Calculated properties

At the r2SCAN-D4//ωB97X-D3(BJ) level, the gas-phase dissociative electron attachment e⁻ + iPr → CMe2 + H⁻ (parent molecule: isopropyl radical) (remark: not checked against measurements; a ground state's spin is unsure) shows a thermochemical threshold energy at 0 K of 3.93 eV.